Computed values

* perovskite zinc metagermanate [Pnma, orthorhombic], Se-on-Zn substitution, 1 in 8: DFT (PBEsol) substitution energy 4.37 eV
* Ca2IrPd3Ga4 [C222, orthorhombic], Sn-on-Ga substitution (site 1 of 3), 1 in 12: DFT (PBEsol) substitution energy 0.22 eV
* Pd3In [Pmmn], Hg substituting for In, 1 in 8: HSE06 hybrid DFT substitution energy 1.32 eV
* Pt2Ni3 [R-3m], Pd substituting for Pt, 1 in 14: PET-OMat-S (machine-learned potential) substitution energy 0.20 eV
* Sc5Te3 [P-31m, trigonal], In-on-Sc substitution (5-fold site), 1 in 30: HSE06 hybrid DFT substitution energy 1.03 eV
* HfPd3 [Pm-3m, cubic], Ti-on-Hf substitution, 1 in 8: DFT-LDA (remark: doubtful: it includes the strain energy of another functional's geometry) substitution energy 0.87 eV
* KCuS [P63/mmc, hexagonal], Ba-on-K substitution, 1 in 8: r²SCAN+D3(BJ) substitution energy 0.01 eV
* Cs2PdTe2 [Pbam, orthorhombic], Au-on-Pd substitution, 1 in 8: DFT (PBEsol) (remark: doubtful: it relaxed to a cell whose proportions differ from the given one's by over 8%) substitution energy 0.79 eV
* Cd3SSeTe [Cc, monoclinic], Br-on-Te substitution, 1 in 6: MACE-MPA-0+D3(BJ) (machine-learned potential) substitution energy -0.61 eV
* In2Al3Sb5 [Cm, monoclinic], Hg-on-In substitution, 1 in 6: r²SCAN+SOC (remark: doubtful: it includes the strain energy of another functional's geometry) substitution energy 0.85 eV
* CsCl-type RhIn [Pm-3m], Cr substituting for Rh, 1 in 16: MACE-MPA-0 (machine-learned potential) substitution energy 1.65 eV
* Ba3Ge2Si2 [Immm], As substituting for Si, 1 in 10: DFT (PBEsol) substitution energy -0.42 eV
* Mg14InGa [P4/mmm, tetragonal], Al-on-Ga substitution, 1 in 4: HSE06 hybrid DFT substitution energy 0.31 eV
* MgLaCuP2 [P3m1, trigonal], In-on-Mg substitution, 1 in 6: HSE06 hybrid DFT (remark: doubtful: it includes the strain energy of another functional's geometry) substitution energy 1.73 eV
* MnZnTi2O6 [R3, rhombohedral], In-on-Zn substitution, 1 in 4: DFT-LDA (remark: doubtful: it includes the strain energy of another functional's geometry) substitution energy 1.26 eV
* In2TeSe [R-3m, rhombohedral], Cl-on-Se substitution, 1 in 7: DFT (PBEsol) substitution energy -0.18 eV
* roquesite (copper indium sulfide), Se-on-Cu substitution, 1 in 8: PET-OMAD-S+D3(BJ) (machine-learned potential) substitution energy 1.85 eV
* Ti2Pd3 [C2/m], In substituting for Ti, 1 in 12: HSE06 hybrid DFT (remark: doubtful) substitution energy -0.18 eV
* Ti6Al2O [Fm-3m, cubic], Pb-on-Ti substitution, 1 in 24: PET-MAD-S 1.6 (machine-learned potential) substitution energy 2.26 eV
* La2CoPd3Ge4 [P4mm, tetragonal], Y-on-La substitution (18-fold site), 1 in 8: DFT-LDA (remark: doubtful: it includes the strain energy of another functional's geometry) substitution energy 0.02 eV
* Ti [P6/mmm], Sc substituting for Ti (14-fold site), 1 in 36: rev-vdW-DF2 (remark: doubtful: it includes the strain energy of another functional's geometry) substitution energy 0.18 eV
* TiSnS2Se2 [Cm, monoclinic], As-on-S substitution (site 3 of 3), 1 in 12: PET-OMat-S (machine-learned potential) substitution energy 0.76 eV
* In6N2P3As [Cm, monoclinic], Sb-on-As substitution, 1 in 4: PET-OMat-S+D3(BJ) (machine-learned potential) substitution energy 0.47 eV
* wurtz-stannite MgCu2SiSe4, Ge-on-Si substitution, 1 in 4: MACE-MPA-0 (machine-learned potential) substitution energy 0.39 eV